compound, symmetry, system, functional, remark, result
Cd3P2, Pn-3m, -, rSCAN, doubtful, density of states within about 0.2 eV of the Fermi level 0.053 states/eV per atom
W2Nb2SeTe7, P3m1, -, rev-vdW-DF2, doubtful, density of states within about 0.4 eV of the Fermi level 0.478 states/eV per atom
PbSi5N8, R-3m, -, PBE0@PBE, -, calculated smallest direct gap 2.841 eV
HfZr2TiO8, Pm, -, DFT (PBE), -, volume 11.5 Å³ per atom
In2NP, P-3m1, -, rVV10, -, volume 17.8 Å³ per atom
ScCu2InO4, P-3m1, -, MACE-MPA-0 (machine-learned potential), -, shear modulus (Hill average) 36.15 GPa; Young's modulus (Hill average) 98.79 GPa; elastic constant C11 175.5 GPa; elastic constant C12 71.12 GPa; elastic constant C13 86.01 GPa; elastic constant C33 316.1 GPa
ZnGe4S5, I4/mmm, pressure: 2 GPa, DFT (PBEsol), -, lattice constant a 3.716 Å; lattice constant c 25.97 Å; density 4.781 g/cm³; mean distance to the nearest neighbour 2.518 Å; shortest distance from Ge to its first shell of neighbours 2.503 Å; longest distance from Ge to its first shell of neighbours 2.764 Å
Sn2S3Se, Cm, "Cm ordering, 33% unlike pairs", DFT-LDA, -, energy relative to the Cm order with 38% unlike pairs -0.805 meV/atom